First-principles data

We ran HSE06 on r²SCAN geometries on an O atom (bonded to 1 In and 2 Ga; to 2 In and 2 Ga without the defect; 2.62 Å from the defect) at an O vacancy (charge 0; the missing O was bonded to 1 In and 2 Ga; nearest metals Ga at 1.5 Å, In at 1.9 Å, Ga at 2.4 Å, Ga at 2.7 Å and Ga at 3.5 Å) in amorphous In-Ga oxide (In:Ga = 3:1) (remark: such values missed their lab check; a learned potential made the glass) and found that its ¹⁷O quadrupolar coupling constant C_Q is 5.02 MHz.
We ran r2SCAN on an O atom (bonded to 2 In and 1 Ga; 3.62 Å from the defect) at interstitial H (charge +1; as a hydroxyl; nearest metals Zn at 2.4 Å, In at 2.6 Å, In at 2.7 Å, Ga at 2.9 Å and In at 3.4 Å) in low-density amorphous InGaZnO4 (5.53 g/cm³) (remark: such values missed their lab check; a learned potential made the glass; includes a lasting rearrangement of the glass) and found that its ¹⁷O quadrupolar coupling constant C_Q is 5.06 MHz and its EFG asymmetry parameter η is 0.52.
When an O atom (bonded to 1 In, 1 Ga and 2 Zn; 3.23 Å from the defect) at an O vacancy (charge +2; the missing O was bonded to 1 In, 1 Ga and 2 Zn; nearest metals Zn at 2.4 Å, Zn at 2.4 Å, Ga at 2.6 Å, Zn at 3.3 Å and Ga at 3.4 Å) in amorphous multicomponent oxide with In, Ga and Zn cations in a mole ratio of 1:1:2 is calculated with r2SCAN (remark: such values missed their lab check; a learned potential made the glass; includes a lasting rearrangement of the glass), the ¹⁷O quadrupolar coupling constant C_Q is 3.05 MHz and the EFG asymmetry parameter η is 0.73.
We ran r²SCAN with semicore states on an O atom (bonded to 2 In and 1 Ga at 2.00 to 2.09 Å) in amorphous multicomponent oxide with In, Ga and Zn cations in a mole ratio of 5:1:3 (defect-free, quenched sample 4) (remark: such values missed their lab check; a learned potential made the glass) and found that its ¹⁷O quadrupolar coupling constant C_Q is 3.16 MHz.
We ran r2SCAN on an O atom (bonded to 1 In and 3 Zn; 3.58 Å from the defect) at interstitial H (charge -1; as H on metal; nearest metals Zn at 1.7 Å, Zn at 1.7 Å, Zn at 2.6 Å, In at 3.0 Å and Zn at 3.1 Å) in amorphous InZnO_x (In/Zn = 1/3) (remark: such values missed their lab check; a learned potential made the glass; usually not the lowest form at this charge; includes a lasting rearrangement of the glass) and found that its ¹⁷O quadrupolar coupling constant C_Q is -1.78 MHz and its EFG asymmetry parameter η is 0.73.
We ran r2SCAN on an O atom (bonded to 2 In and 1 Zn; 3.83 Å from the defect) at an O vacancy (charge +2; the missing O was bonded to 4 In; nearest metals In at 2.4 Å, Ga at 2.4 Å, In at 2.6 Å, In at 2.7 Å and In at 2.7 Å) in amorphous multicomponent oxide with In, Ga and Zn cations in a mole ratio of 3:1:1 (remark: such values missed their lab check; a learned potential made the glass; the structure isn't a minimum in HSE06) and found that its ¹⁷O quadrupolar coupling constant C_Q is 5.07 MHz and its EFG asymmetry parameter η is 0.49.
When an O atom (of a hydroxyl; neighbours Ga at 1.83 Å (which has 4 O), Ga at 1.93 Å (5 O); H at 1.019 Å; 1.02 Å from the defect) at interstitial H (charge -1; as a hydroxyl; nearest metals Ga at 2.2 Å, Ga at 2.7 Å, Ga at 3.0 Å, Ga at 3.2 Å and Ga at 3.3 Å) in glassy Ga2O3 is calculated with HSE06 on r²SCAN geometries (remark: such values missed their lab check; a learned potential made the glass; metals trap two of the electrons, and in HSE06 such forms are almost never as stable as charge +1; includes a lasting rearrangement of the glass), the ¹⁷O quadrupolar coupling constant C_Q is 6.70 MHz and the EFG asymmetry parameter η is 0.35.
When an O atom (bonded to 1 In and 2 Ga; 3.37 Å from the defect) at an O vacancy holding two H (charge 0; as two H on metals; the missing O was bonded to 1 In and 2 Ga; nearest metals Ga at 1.9 Å, In at 2.4 Å, In at 3.1 Å, Ga at 3.3 Å and Ga at 3.4 Å) in amorphous InGaO_x (In/Ga = 1/2) is calculated with LAK on r²SCAN geometries (remark: such values missed their lab check; a learned potential made the glass; includes a lasting rearrangement of the glass), the ¹⁷O quadrupolar coupling constant C_Q is -4.07 MHz.